DFT results

According to GW (G0W0@LDA), HfO2 in P42/nmc has a theoretical lowest direct band-gap energy E_dir of 6.591 eV. As measured, HfO2 (phase not stated) has a smallest direct gap of 5.9 eV.
At the PBE0@PBE level, an isolated sheet of GST124 shows a theoretical lowest direct band-gap energy E_dir of 1.386 eV.
At the HSE level, an isolated sheet of ScSbSe2Te shows a theoretical lowest direct band-gap energy E_dir of 1.763 eV.
According to PBE0@PBE, stannic oxide in P6_3mc, no. 186 (+3% equibiaxial strain in (0001)) has a theoretical lowest direct band-gap energy E_dir of 3.041 eV. In experiments on unstrained SnO2 (tetragonal, P42/mnm), the band gap is 3.6 eV.
At the PBE0 level, Mg3Hf2O7 in Cmc21 shows a theoretical lowest direct band-gap energy E_dir of 6.949 eV.
According to GGA-PBE, an isolated sheet of carbon (uniaxial strain of +3% parallel to the shortest primitive vector) (remark: doubtful: the gap is so narrow that the bands may be crossed or inverted) has a theoretical lowest direct band-gap energy E_dir of 0.024 eV.
At the GGA-PBEsol level, an isolated sheet of molybdenum ditelluride (isotropic in-plane strain of +3.6%) shows a theoretical lowest direct band-gap energy E_dir of 0.917 eV.
According to PBE+D3(BJ), Janus SnSSe in P3m1 has a theoretical lowest direct band-gap energy E_dir of 1.216 eV.
At the r²SCAN level, niobium mononitride in I4_1md, no. 109 shows a theoretical lowest direct band-gap energy E_dir of 0.866 eV.
According to GW (G0W0@PBE), ordered WS1.25Se0.75 in Pm, no. 6 (+1% equibiaxial strain in (001)) has a theoretical lowest direct band-gap energy E_dir of 1.805 eV.
At the PBE0 level, ordered Ga0.8Al0.2As0.8Sb0.2 in Imm2, no. 44 (-3.6% [001] uniaxial strain) shows a theoretical lowest direct band-gap energy E_dir of 1.304 eV.
At the GGA-PBE level, an isolated sheet of HfZrSeS3O2 (isotropic in-plane strain of +1%) shows a theoretical lowest direct band-gap energy E_dir of 1.525 eV.
According to HSE06@PBE, BaPCl in Cc, no. 9 (-2% equibiaxial strain in (001)) has a theoretical lowest direct band-gap energy E_dir of 1.722 eV.
At the GW (G0W0@PBE) level, YNbO4 in P-4m2 shows a theoretical lowest direct band-gap energy E_dir of 3.113 eV. When YNbO4 (C2/c) is measured, the band gap is 4.1 eV.
According to revPBE, Mg6Se5Te in P3m1 has a theoretical lowest direct band-gap energy E_dir of 1.747 eV.
At the HSE level, bismuth oxyselenide in I4/mmm, no. 139 shows a theoretical lowest direct band-gap energy E_dir of 2.010 eV.